At the PBE0-D3(BJ)/SMD//B3LYP-D4 level, the Si-O bond-breaking step in wet etching of Hf silicate by aqueous OH⁻ (cluster model Si(OH)3-OHf(OH)3) (3 further explicit waters, etchant at 1 mol/L, associative path) (remark: this method missed its lab check; in ωB97M-V/SMD it lies below a neighboring minimum, so is no barrier from that side; includes the metal's uptake of water; the metal may hold too few waters; forms with a further bridge, which can be much lower, were left out) shows a G(TS2) − G(separated reactants) for H transfer at 25 °C of -2.5 kJ/mol.